r²SCAN run on La12Ni6Ga (space group Im-3) finished: modulus of rigidity (G) = 12 GPa, elastic modulus (E) = 32 GPa